According to DD-RSH-CAM, Si on Al's site in Ba3Al4O9 (P-1) (site 2i at 0.26 0.72 0.43) (remark: further charges may be stable) has a (+/0) level relative to the valence band maximum of 6.55 eV and a (+/0) level's depth below the conduction band minimum of 0.92 eV.
According to r2SCAN with HSE06 band edges, the point defect F_O in neodymium iodate (P2₁/c) (4e site (0.13, 0.6, 0.49), in equilibrium with the decomposition products of the host) (remark: further charges may be stable) has a defect formation enthalpy with the Fermi energy at midgap of 1.49 eV.
According to r2SCAN, a substitutionally disordered alloy of Ta₃.₇₅Nb₁.₂₅Si₃ (I4/mcm) has a volume of 15.9 Å3/atom.
According to r2SCAN+rVV10, the (001) surface of VF5 (Pnma) (ending in half a plane of F over F) has an isotropic part of the surface stress tensor (positive for tension) of 0.0 N/m.
According to r2SCAN with HSE06 band edges, the point defect Pdᵢ in Ca₂PdO₄ (Pbam) has a (2+/+) level relative to the valence band maximum of 0.70 eV, a (2+/+) level's depth below the conduction band minimum of 1.74 eV, a (+/0) level relative to the valence band maximum of 1.47 eV and a (+/0) level's depth below the conduction band minimum of 0.97 eV.
According to r2SCAN with HSE06 band edges, Ag vacancy in Ag4P2S7 (C2/c) (site 8f at 0.04 0.22 0.05) has a (0/−) level relative to the valence band maximum of 0.12 eV and a (0/−) level's depth below the conduction band minimum of 2.78 eV.
At the r2SCAN+rVV10 level, ordered TiSe₁.₅S₀.₅ (P3̄m1) shows a Ti–S nearest-neighbor distance of 2.43 angstrom and a Ti–Se nearest-neighbor distance of 2.54 angstrom.
At the r2SCAN+rVV10 level, the (012) Ba₁₂FeSi₃S₂₀ surface (Pm) (top layer 2 Ba, then 2 S, Ba₂S₂, 4 S, 2 Ba, Si₂S₂ and SiS₂) shows a vacuum work function of 4.04 eV.
According to r2SCAN+rVV10 with HSE06 band edges, the point defect O_Se in InGeSe (R3̄m) (in the growth limit that most favours this defect) has an E_form at the VBM (q = 0) of 0.79 eV.
At the r2SCAN with HSE06 band edges level, a vanadium-on-magnesium antisite in triclinic magnesium pyrovanadate (Wyckoff position 2i (0.07, 0.29, 0.58)) (remark: further charges may be stable) shows a N_unpaired (q = +3) of 0.00, a N_unpaired (q = +2) of 1, a N_unpaired (q = +1) of 2 and a N_unpaired (q = 0) of 3.
At the r2SCAN+U level, a substitutionally disordered alloy of Ni₀.₂₅Fe₀.₇₅WO₄ (P2/c) shows a heat of formation of -2.02 eV atom⁻¹.
At the r2SCAN+rVV10 with HSE06 band edges level, TiS2 (R-3m) shows a p-type limit of EF − EV of 0.13 eV and an n-type doping limit (E_CBM − EF) of -0.45 eV.
At the r2SCAN with HSE06 band edges level, the point defect Zrᵢ in ordered Hf₀.₇₅Zr₀.₂₅O₂ (P1̄) (in the growth limit that most favours this defect) (remark: further charges may be stable) shows a defect formation enthalpy with the Fermi energy at midgap of 1.17 eV.
At the r2SCAN level, the (101̄1) SrZn₂As₂ surface (P3̄m1) (top layer Zn, then As, from the bulk band edges) shows a VBM depth below vacuum of 3.73 eV.
At the HSE06 level, the (V_In–Mo_In) defect complex in bixbyite indium oxide (Ia3̄) (remark: the host may rearrange around Mo_In–v_In(+3); shallow levels aren't counted) shows a maximum stable charge of 3 e.
At the r2SCAN+rVV10 with HSE06 band edges level, As on S's site in GaS (P-6m2) (site 2i at 2/3 1/3 0.15) shows a N_unpaired (q = 0) of 1 and a N_unpaired (q = -1) of 0.00.
According to r2SCAN, the (001) CoNiSi₄ surface (P4/mmm) (top layer a half layer of Ni, then 2 Si) has a vacuum work function of 4.58 eV.
At the r2SCAN level, the (110) sigma-phase Ta₂Al surface (top layer TaAl (out of TaAl₂), then Ta₂Al₂) shows a vacuum work function of 4.32 eV.
According to r2SCAN+rVV10, the (011) SrYAgSe₃ surface (Cmcm) (top layer Ag, then Se, from the bulk band edges) has a CBM depth below vacuum of 3.79 eV.
According to r2SCAN, the (101̄) CoInTiS₃ surface (P2₁/m) (top layer In, then S) has an isotropic part of the surface stress tensor (positive for tension) of -0.1 N/m.
At the r2SCAN+rVV10 with HSE06 band edges level, the point defect V_Sb in ordered Ga₀.₅Al₀.₅Sb (P4̄m2) (in the growth limit that most favours this defect) shows an E_form at the VBM (q = +2) of 3.14 eV, an E_form at the VBM (q = +1) of 2.55 eV, an E_form at the VBM (q = 0) of 2.99 eV, an E_form at the VBM (q = -1) of 3.59 eV, an E_form at the VBM (q = -2) of 4.24 eV and an E_form at the VBM (q = -3) of 4.97 eV.
According to r2SCAN, the (001) surface of kyanite (Al2SiO5) (P-1) (ending in 2 O over Al and O) has a surface formation energy of 1.22 J m-2.
According to r2SCAN+rVV10 with HSE06 band edges, the point defect V_H in C₆H₄N₄O₃Zn (P2₁/c) (atomic position 4e: 0.47, 0.63, 0.23) (remark: further charges may be stable) has a zero-phonon line (ZPL) for hole capture at q = 0 of 2.35 eV, a lattice reorganization energy λ (h⁺ capture, initial q = 0) of 1.68 eV, an avg. phonon energy (h⁺ capture at q = 0) of 58 meV and a classical activation barrier to radiationless hole capture at a centre of charge 0 of 0.07 eV.
At the HSE06 level, the (011) C₁₂H₈Ca₂O₆ surface (P2₁/c) (top layer O (out of HO), then H, H (out of HO) and O, from the bulk band edges) shows a VBM depth below vacuum of 6.05 eV.